{"compound": "ClLa2N", "space_group": "#166", "method": "DFT (r2SCAN)", "cell volume per atom [Å³ per atom]": 22.0}
{"compound": "W8Pd intermetallic", "space_group": "#139", "method": "PET-MAD-S 1.6 (machine-learned potential)", "cell volume per atom [Å³ per atom]": 15.9}
{"compound": "Fe4AlGaB4", "space_group": "C2/m", "method": "SevenNet-l3i5 (machine-learned potential)", "cell volume per atom [Å³ per atom]": 9.5}
{"compound": "VGa intermetallic", "space_group": "#63", "method": "hybrid DFT (HSE06)", "cell volume per atom [Å³ per atom]": 13.9}
{"compound": "RbInSnBr6 (rubidium indium tin bromide)", "space_group": "#149", "method": "DFT (PBEsol)", "cell volume per atom [Å³ per atom]": 38.3}
{"compound": "CsRbTe (cesium rubidium telluride)", "space_group": "#129", "method": "PET-OMAD-S (machine-learned potential)", "cell volume per atom [Å³ per atom]": 53.1}
{"compound": "RbMgBiBr6 (rubidium magnesium bismuth bromide)", "space_group": "#149", "method": "PET-OMat-S (machine-learned potential)", "cell volume per atom [Å³ per atom]": 39.3}
{"compound": "Cd3S4Se2Zn3", "space_group": "#156", "method": "DFT (PBEsol)", "cell volume per atom [Å³ per atom]": 23.0}